According to r2SCAN, quasi-harmonic to first order, 9R-elemental silicon has an axial thermal expansivity (1/c)(dc/dT) at 300 K from the r2SCAN meta-GGA of 3.0 10⁻⁶/K. In experiments on Si (diamond structure, Fd-3m), the linear thermal expansion coefficient is 2.6 10⁻⁶/K (298 K).